MACE-MPA-0 (machine-learned potential) gives AlB2N4Sc [P1, no. 1] (P1-type order, 67% pairs of dissimilar atoms) an elastic Debye temperature θD of 628.4 K.
PET-MAD-S 1.6 (machine-learned potential) gives InGaAsSb [R3m] (-4.5% biaxial strain in the (0001) plane) a mean atomic volume of 27 Å³/atom.
B3LYP predicts that Sb2Se5 [P21/c, no. 14] has a computed smallest valence-to-conduction band gap at the same k-point of 2.086 eV.
DFT-HSE06 predicts that a 2D form of BiSbSc2Se4Te2 (remark: doubtful) has a VBM depth below vacuum of 4.8 eV.
PBE+D3(BJ) predicts that CsI6RbSn [F-43m, no. 216] (remark: doubtful) has a G_VRH of 4.20 GPa, a Young's modulus (Voigt–Reuss–Hill average) of 11.36 GPa, a stiffness matrix element C11 of 14.51 GPa, a stiffness matrix element C12 of 11.90 GPa, a stiffness matrix element C44 of 8.70 GPa and a Poisson's ratio from the Hill-averaged bulk and shear moduli of 0.352.
DFT-PBE gives SnSi4C5 [R3m] (+1.5% biaxial strain in the (0001) plane) a mean atomic volume of 12 Å³/atom.
MACE-MPA-0 (machine-learned potential) predicts that Ag2AsIPb [P3m1, no. 156] ((0001) plane strained biaxially by -1.5%) has a lowest Γ-point phonon frequency excluding acoustic modes (imaginary reported as negative) of 29.40 cm^-1.
DFT-PBE predicts that Hg2S2SeZn [I-4m2, no. 119] has a mean atomic volume of 26 Å³/atom.
DFT-PBE gives Co8Ni8Si7Ti6 [Fm-3m, no. 225] a formation energy from the elements of -0.7 eV per atom.
DFT-PBEsol gives a 2D form of ordered Bi2Se0.5Te2.5 an EA of 4.6 eV.
SevenNet-l3i5 (machine-learned potential) predicts that LaMg2O2P [I4/mmm, no. 139] (remark: without LO-TO splitting) has a highest Γ-point phonon frequency of 390 cm^-1.
PBE+D3(BJ) predicts that BiSbSeTe2 [Cm, no. 8] ((001)-plane biaxial strain: +2%, cell clamped out of plane) (remark: doubtful: the gap is so narrow that the bands may be inverted) has an electron effective mass of 0.11 m_0.